Computed values

Calculations on Ti4IrAu (P4/mmm) with PET-OMat-S (machine-learned potential) yield an elastic constant C44 of 97.99 GPa, a VRH Poisson's ratio of 0.317, an aggregate compressional wave velocity VP of 4.801 km s⁻¹, a transverse sound velocity vt of the polycrystalline aggregate of 2.485 km s⁻¹ and a Debye temperature from elastic constants of 325.9 K.

Calculations on VNb5N6 (R32) with SevenNet-l3i5 (machine-learned potential) yield an elastic constant C44 of 125.2 GPa, a VRH Poisson's ratio of 0.280, an aggregate compressional wave velocity VP of 7.860 km s⁻¹, a transverse sound velocity vt of the polycrystalline aggregate of 4.345 km s⁻¹ and a Debye temperature from elastic constants of 650.6 K.